Computed values

Q: What does r2SCAN give for a Zn atom (bonded to 4 O and 1 H; to 4 O without the defect; 1.79 Å from the defect) at interstitial H (charge -1; as H on metal; nearest metals Zn at 1.6 Å, Zn at 1.8 Å, Zn at 2.5 Å, In at 2.9 Å and Zn at 3.3 Å) in amorphous indium-zinc oxide (1:2 In:Zn) (remark: not checked against measurements; a learned potential made the glass; usually not the lowest form at this charge; without the cell's charged background, about 0.2 eV higher per unit of positive charge; with the core hole its sign may differ)?
A: The initial-state ΔBE(Zn 1s) vs. the Zn mean in the defect-free film is 0.01 eV and the change in the atom's initial-state Zn 1s binding energy on introducing the defect is -0.03 eV.

Q: What does r2SCAN give for a Zn atom (bonded to 4 O; 3.87 Å from the defect) at an O vacancy holding one H (charge -1; as H on metal; the missing O was bonded to 5 Zn; nearest metals Zn at 2.0 Å, Zn at 2.0 Å, Zn at 2.2 Å, Zn at 2.4 Å and Zn at 2.5 Å) in amorphous gallium-zinc oxide (1:5 Ga:Zn) (remark: not checked against measurements; a learned potential made the glass; it may ionize in a larger cell; metals trap two of the electrons, and in HSE06 such forms are almost never as stable as charge +1; without the cell's charged background, about 0.2 eV higher per unit of positive charge; with the core hole its sign may differ)?
A: The initial-state ΔBE(Zn 1s) vs. the Zn mean in the defect-free film is -0.50 eV and the change in the atom's initial-state Zn 1s binding energy on introducing the defect is 0.00 eV.

Q: What does r2SCAN give for a Zn atom (bonded to 4 O; 3.92 Å from the defect) at an O vacancy (charge +2; the missing O was bonded to 1 Ga and 3 Zn; nearest metals Zn at 2.1 Å, Zn at 2.3 Å, Zn at 2.5 Å, Ga at 3.1 Å and Zn at 3.3 Å) in amorphous gallium-zinc oxide (1:2 Ga:Zn) (remark: not checked against measurements; a learned potential made the glass; includes a lasting rearrangement of the glass; without the cell's charged background, about 0.2 eV higher per unit of positive charge; with the core hole its sign may differ)?
A: The initial-state ΔBE(Zn 1s) vs. the Zn mean in the defect-free film is 0.21 eV and the change in the atom's initial-state Zn 1s binding energy on introducing the defect is 0.18 eV.

Q: What does r2SCAN give for a Zn atom (bonded to 3 O and 1 H; to 4 O without the defect; 1.79 Å from the defect) at an O vacancy holding one H (charge -1; as H on metal; the missing O was bonded to 1 In and 2 Zn; nearest metals Zn at 1.2 Å, In at 1.8 Å, Zn at 2.0 Å, Zn at 3.2 Å and Zn at 3.3 Å) in a-InGaZnO (In:Ga:Zn = 2:1:3) (remark: not checked against measurements; a learned potential made the glass; it may ionize in a larger cell; metals trap two of the electrons, and in HSE06 such forms are almost never as stable as charge +1; without the cell's charged background, about 0.2 eV higher per unit of positive charge; with the core hole its sign may differ)?
A: The initial-state ΔBE(Zn 1s) vs. the Zn mean in the defect-free film is 0.93 eV and the change in the atom's initial-state Zn 1s binding energy on introducing the defect is 0.82 eV.

Task: estimate the r2SCAN result for a Zn atom (bonded to 4 O; 3.30 Å from the defect) at an O vacancy holding two H (charge 0; as two H on metals; the missing O was bonded to 2 Ga and 1 Zn; nearest metals Ga at 1.7 Å, Ga at 2.0 Å, Zn at 2.4 Å, Zn at 3.0 Å and Zn at 3.3 Å) in amorphous Ga-Zn oxide (Ga:Zn = 1:1) (remark: not checked against measurements; a learned potential made the glass; with the core hole its sign may differ).
Answer: initial-state ΔBE(Zn 1s) vs. the Zn mean in the defect-free film 0.31 eV and change in the atom's initial-state Zn 1s binding energy on introducing the defect -0.14 eV